Computed values

crystal	case	method	remark	result
amorphous SiO2 with a surface OH density of 4.1 nm⁻²	reaction O-H* + O-Y(MeCp)2* → (O)2Y(MeCp)* + MeCpH (later ligand exchange; following O-H* + Y(MeCp)3 → O-Y(MeCp)2* + MeCpH; the grafted Y is bonded to one O and one OH of the surface), calculated in a cell of 1.45 square nanometers	transition-state theory on HSE06-D3(BJ)//r2SCAN+rVV10 with a ωB97M-V cluster correction	r2SCAN+rVV10 missed its lab check on barriers; one patch of a glass that a learned potential made; the products lie above the transition state	common logarithm of the rate constant in s⁻¹ for passing over the barrier from the start of the reaction path at 100 °C 1.0; common logarithm of the rate constant in s⁻¹ for passing over the barrier from the start of the reaction path at 200 °C 3.3; common logarithm of the rate constant in s⁻¹ for passing over the barrier from the start of the reaction path at 300 °C 4.9; common logarithm of the rate constant in s⁻¹ for passing over the barrier from the start of the reaction path at 400 °C 6.0
β-Si3N4(0001) with 6.0 NH2 and 6.0 NH per nm²	reaction N-H* + Ti(OMe)4 → N-Ti(OMe)3* + MeOH (first ligand exchange), 1.50 nm² cell	transition-state theory on r2SCAN+rVV10	this method missed its lab check on barriers; the products lie above the transition state	log10 of the rate constant (s⁻¹) for reaction from the adsorbed state at 100 °C 5.4; log10 of the rate constant (s⁻¹) for reaction from the adsorbed state at 200 °C 7.1; log10 of the rate constant (s⁻¹) for reaction from the adsorbed state at 300 °C 8.2; log10 of the rate constant (s⁻¹) for reaction from the adsorbed state at 400 °C 8.9
Si(001) 2×1 surface without co-adsorbates	reaction Si2H5* → SiH2* + SiH3* (decomposition of an adsorbed fragment; the group's SiH3 moves to a surface Si atom that is three or more bonds from its site, and its Si atom bonds to a surface Si atom that is two bonds from its site) at the two atoms of one dimer (Si-Si2H5 and Si-H), cell cross-section 2.36 nm² parallel to the surface	transition-state theory on r2SCAN+rVV10	this method missed its lab check on barriers; a state with two lone dangling bonds may have a lower, spin-polarized form; other bonds change too; the reference surface relaxed to a lower form	lg(k/s⁻¹) at 400 °C 2.2; lg(k/s⁻¹) at 600 °C 4.6; lg(k/s⁻¹) at 800 °C 6.1; lg(k/s⁻¹) at 1000 °C 7.1